r2SCAN+rVV10 predicts that tin-site cerium (Ce(Sn)) in tetragonal tin monoxide has a nearest-neighbour Ce–O distance, charge state +1 of 2.30 angstrom and an off-center displacement of Ce (charge state +1) of 0.07 angstrom. HSE06 predicts that zirconium-site cerium (Ce(Zr)) in zircon-type ZrSiO4 has a nearest-neighbour Ce–O distance, charge state 0 of 2.22 angstrom, an off-center displacement of Ce (charge state 0) of 0.00 angstrom, a nearest-neighbour Ce–O distance, charge state -1 of 2.29 angstrom and an off-center displacement of Ce (charge state -1) of 0.00 angstrom.